Compound & System & Theory & Remark & Result \\
\hline
zinc-blende gallium arsenide & S$_{As}$-V$_{Ga}$ associate, charge -2, atom: As with 3 Ga at 2.42 to 2.43 Å, 2.2 Å from the defect & r2SCAN meta-GGA & - & As Bader charge q (ground state) -0.51 e; Δq$_{Bader}$(As) relative to the pristine bulk 0.16 e \\
B3 aluminum arsenide & Be$_{Al}$-Si$_{Al}$ associate, charge state 0 & r2SCAN meta-GGA & - & As Bader charge (one atom, 1.3 Å from the defect center) -1.59 e; ⟨q$_{Bader}$⟩ over 2 As atoms at 3.0 Å from the defect centre -1.99 e; ⟨q$_{Bader}$⟩ over 2 As atoms at 3.1 Å from the defect centre -1.66 e; ⟨q$_{Bader}$⟩ over 4 Al atoms at 3.4 Å from the defect centre 1.98 e; As Bader charge (one atom, 4.1 Å from the defect center) -1.98 e; As Bader charge (one atom, 4.2 Å from the defect center) -1.68 e \\
bare In$_{0.5}$Ga$_{0.5}$As (110) substrate & surface As atom (bonded to 2 In, and to O of the adsorbate; 0.2 Å above the adsorbate-free surface's top heavy atom) beside adsorbed atomic O, at a coverage of 0.69/nm² & r2SCAN on r2SCAN+rVV10 geometries & the alloy is an ordered stand-in; a bond of the surface opens & ground-state q$_{Bader}$(As) 0.24 e; Bader charge of As with the core hole (hole charge included) 0.16 e \\